crystal & space group & system & method & remark & result \\
\hline
In$_{4}$AuPd$_{5}$ & Immm & - & r²SCAN & - & density of states within about 0.2 eV of the Fermi energy 0.334 states/eV per atom \\
VZrS$_{3}$Se & Pm & [010] axis strained uniaxially by -1.5% & r2SCAN+rVV10 & - & density of states within about 0.2 eV of the Fermi energy 0.334 states/eV per atom; spin polarization ratio near the Fermi energy 79.44 %; maximum spin magnetic moment on a single atom 1.317 μ_B \\
YbPd2Pt & P4/mmm & +0.8% biaxial strain in the (001) plane & r2SCAN+D3(BJ)-ATM & doubtful: the average over energy may be far from the value at the Fermi level itself, and can even change the other way & density of states within about 0.2 eV of the Fermi energy 4.449 states/eV per atom \\
AuPd$_{2}$V & P4/mmm & - & MS-B86bl & - & density of states within about 0.2 eV of the Fermi energy 0.851 states/eV per atom; Fermi velocity averaged over the Fermi surface 4.299 10⁵ m/s \\
Ga$_{3}$Zn$_{4}$AgY$_{2}$ & P-4m2 & - & PBEsol & - & density of states within about 0.2 eV of the Fermi energy 0.351 states/eV per atom; VRH shear modulus G 43.39 GPa; Hill-averaged Young's modulus 112.2 GPa; elastic stiffness coefficient c$_{11}$ 139.3 GPa; elastic stiffness coefficient c$_{12}$ 54.39 GPa; elastic stiffness coefficient c$_{13}$ 71.27 GPa \\
Pb$_{3}$SnMn$_{2}$ & Fmm2 & under biaxial strain of +1.2% in the (001) plane & rev-vdW-DF2 & - & density of states within about 0.2 eV of the Fermi energy 0.779 states/eV per atom; spin polarization ratio near the Fermi energy -18.03 %; maximum spin magnetic moment on a single atom 2.947 μ_B \\
V$_{2}$SiGe & Pmmm & in the Ti$_{2}$SiGe lattice & PBEsol & - & density of states within about 0.2 eV of the Fermi energy 0.930 states/eV per atom; Fermi velocity averaged over the Fermi surface 3.754 10⁵ m/s \\
Zr$_{6}$TiMn & P-6m2 & - & SCAN+rVV10 & - & density of states within about 0.2 eV of the Fermi energy 0.997 states/eV per atom; spin polarization ratio near the Fermi energy 29.67 %; maximum spin magnetic moment on a single atom 3.995 μ_B \\
Pt$_{2}$SnSTe$_{4}$Se & Cm & under +3% shear between [001] and [010] & HISS & - & density of states within about 0.2 eV of the Fermi energy 0.073 states/eV per atom \\
CuIrTi$_{2}$Hf$_{2}$ & P4/mmm & under biaxial strain of -3.6% in the (001) plane & PBEsol & - & density of states within about 0.2 eV of the Fermi energy 0.552 states/eV per atom; ΔE vs. the undeformed cell 30.36 meV atom⁻¹; average in-plane normal stress (+ tensile, − compressive) -7.966 GPa \\
Sr2Pd3ZnGe4 & P-4m2 & +1% uniaxial strain along [001] & AM05 & - & density of states within about 0.2 eV of the Fermi energy 0.462 states/eV per atom \\
CaAu3Ga & I4mm & - & PBEsol & - & density of states within about 0.2 eV of the Fermi energy 0.377 states/eV per atom \\
GaFeRuCr & F-43m & - & WC & - & density of states within about 0.2 eV of the Fermi energy 0.882 states/eV per atom; Fermi velocity averaged over the Fermi surface 1.523 10⁵ m/s; spin polarization ratio near the Fermi energy 91.40 %; maximum spin magnetic moment on a single atom 1.293 μ_B \\
Ru$_{8}$Ge & I4/mmm & - & r²SCAN & - & density of states within about 0.2 eV of the Fermi energy 0.815 states/eV per atom \\
B20 CrGe & P2$_{1}$3 & [111] axis strained uniaxially by +0.75% & rev-vdW-DF2 & - & density of states within about 0.2 eV of the Fermi energy 1.007 states/eV per atom; spin polarization ratio near the Fermi energy 26.91 %; maximum spin magnetic moment on a single atom 0.776 μ_B \\
Au$_{2}$Ca$_{2}$AsSb & P3m1 & (0001) plane strained biaxially by +3%, remaining dimensions unchanged & SCAN & - & density of states within about 0.2 eV of the Fermi energy 0.085 states/eV per atom \\
Mn4NiAl5 & P4/mmm & - & vdW-DF-C09 & - & density of states within about 0.2 eV of the Fermi energy 0.513 states/eV per atom; spin polarization ratio near the Fermi energy -32.45 %; maximum spin magnetic moment on a single atom 2.146 μ_B \\
ScRhIn5 & P4/mmm & -0.5% uniaxial strain along [100] & r²SCAN & - & density of states within about 0.2 eV of the Fermi energy 0.296 states/eV per atom; ΔE vs. the undeformed cell 0.241 meV atom⁻¹; σ$_{uniaxial}$ (tensile > 0) -0.595 GPa \\
Zr6InBi & Pm-3 & - & PBEsol & - & density of states within about 0.2 eV of the Fermi energy 1.368 states/eV per atom; VRH shear modulus G 37.36 GPa; Hill-averaged Young's modulus 100.3 GPa; elastic stiffness coefficient c$_{11}$ 192.1 GPa; elastic stiffness coefficient c$_{12}$ 63.38 GPa; elastic stiffness coefficient c$_{44}$ 25.54 GPa \\
LaCaN & P4/nmm & in the BaLaN lattice & LDA & - & density of states within about 0.2 eV of the Fermi energy 0.543 states/eV per atom \\
Pb$_{3}$Pt$_{2}$ & P-3m1 & - & AM05 & - & density of states within about 0.2 eV of the Fermi energy 0.429 states/eV per atom; VRH shear modulus G 18.85 GPa; Hill-averaged Young's modulus 52.74 GPa; elastic stiffness coefficient c$_{11}$ 114.7 GPa; elastic stiffness coefficient c$_{12}$ 82.53 GPa; elastic stiffness coefficient c$_{13}$ 75.10 GPa \\
Mo$_{5}$Nb & P-3m1 & - & LDA (VWN) & - & density of states within about 0.2 eV of the Fermi energy 0.531 states/eV per atom \\
TaV6 & I4/mmm & - & HSE06 & - & density of states within about 0.2 eV of the Fermi energy 1.179 states/eV per atom \\
NbIr & P4/mmm & -1.6% biaxial strain in the (100) plane & vdW-DF3-opt2 & - & density of states within about 0.2 eV of the Fermi energy 0.786 states/eV per atom; Fermi velocity averaged over the Fermi surface 6.355 10⁵ m/s; average in-plane normal stress (+ tensile, − compressive) -8.755 GPa \\
CoHf$_{6}$Te$_{2}$ & P-62m & in the Hf$_{6}$CoSe$_{2}$ lattice & r2SCAN+rVV10 & - & density of states within about 0.2 eV of the Fermi energy 0.467 states/eV per atom \\
Sn$_{2}$NiCu$_{4}$Ag & Pmm2 & [010] axis strained uniaxially by -3% & r²SCAN & - & density of states within about 0.2 eV of the Fermi energy 0.328 states/eV per atom; ΔE vs. the undeformed cell 5.195 meV atom⁻¹; σ$_{uniaxial}$ (tensile > 0) -3.985 GPa \\
Pd$_{5}$Co & R32 & P = 3 GPa & LDA & - & density of states within about 0.2 eV of the Fermi energy 1.339 states/eV per atom; spin polarization ratio near the Fermi energy -57.76 %; maximum spin magnetic moment on a single atom 2.054 μ_B \\
hexagonal Eu$_{2}$O$_{3}$ & - & - & PBEsol+SOC & - & density of states within about 0.2 eV of the Fermi energy 1.808 states/eV per atom; maximum spin magnetic moment on a single atom 5.995 μ_B; largest orbital moment magnitude on any atom 1.008 μ_B \\
PdCo$_{3}$ & Pmmn & - & PBEsol & - & density of states within about 0.2 eV of the Fermi energy 0.709 states/eV per atom; spin polarization ratio near the Fermi energy -57.82 %; VRH shear modulus G 100.3 GPa; Hill-averaged Young's modulus 262.2 GPa; maximum spin magnetic moment on a single atom 1.791 μ_B; ν (Hill average) 0.307 \\
Eu3HgSTe3 & R3m & +3% biaxial strain in the (11-20) plane & r²SCAN & - & density of states within about 0.2 eV of the Fermi energy 1.813 states/eV per atom; spin polarization ratio near the Fermi energy 96.12 %; maximum spin magnetic moment on a single atom 6.884 μ_B; ΔE vs. the undeformed cell 9.027 meV atom⁻¹; average in-plane normal stress (+ tensile, − compressive) 1.651 GPa \\
Cu$_{4}$Si & I4/m & - & PBEsol & - & density of states within about 0.2 eV of the Fermi energy 0.258 states/eV per atom; VRH shear modulus G 55.45 GPa; Hill-averaged Young's modulus 149.9 GPa; elastic stiffness coefficient c$_{11}$ 234.4 GPa; elastic stiffness coefficient c$_{12}$ 137.7 GPa; elastic stiffness coefficient c$_{13}$ 140.7 GPa \\
Co$_{8}$Fe & I4/mmm & [100] axis strained uniaxially by -0.8% & r²SCAN & - & density of states within about 0.2 eV of the Fermi energy 0.686 states/eV per atom; spin polarization ratio near the Fermi energy -64.23 %; maximum spin magnetic moment on a single atom 2.808 μ_B \\